Calculated properties

| formula | method | minimum bond length from adsorbed-species oxygen to surface aluminum [angstrom] | largest O-H bond length inside the adsorbate [angstrom] |
|---|---|---|---|
| H$_{2}$O on Al-terminated ZrAl$_{3}$(110) with the ZrAl₃-type (D0₂₃) structure | rev-vdW-DF2 | 2.06 | 0.99 |